Se$_{4}$Sn$_{2}$Te$_{2}$Ti [C2/m], at 6 GPa; LDA; density of states within about 0.2 eV of the Fermi level 0.405 states/eV per atom
Au5Cd [P-62m]; HSE06; density of states within about 0.2 eV of the Fermi level 0.231 states/eV per atom